When an N atom (in a molecule with no bond to the surface; bonded to 2 C and Hf; one of 3 alike) of intact adsorbed HfCp(NMe2)3 on a-SiO2 with CH3 bonded to surface Si at 4.1 groups/nm² (adsorption density 0.69 nm⁻²) is calculated with r2SCAN ΔSCF on r2SCAN+rVV10 geometries (remark: not checked against measurements; one small patch, and a learned potential made the glass), the N 1s core-level shift (CLS) vs. N bonded to 2 C and Hf in gas-phase CpHf(NMe2)3, averaged over 3 such atoms is -0.77 eV, the ground-state (initial-state) contribution to the N 1s binding-energy shift relative to N bonded to 2 C and Hf in gaseous HfCp(NMe2)3, averaged over 3 such atoms is -0.08 eV and the final-state (screening) part of the N 1s shift relative to N bonded to 2 C and Hf in gaseous HfCp(NMe2)3, a mean over 3 such atoms is -0.69 eV. When a magnesium–strontium defect pair (Mg_{Hf}–Sr_{Hf}) in ordered Hf0.5Zr0.5O2 (Pc) (polar orthorhombic phase, Hf and Zr in alternate (001) planes, charge -1, spin 1/2, about C1 symmetry, nucleus: Zr with 7 O at 2.04 to 2.50 Å, 3.46 Å from the atom with the most spin) is calculated with r2SCAN on HSE06 geometries (remark: this charge is never the stable one; the isotropic part is numerically unsure by about 3 MHz; the isotropic part lacks core polarization; in a test radical the isotropic part was over 25% off the all-electron value), the isotropic hyperfine parameter a for zirconium-91 is 5.02 MHz.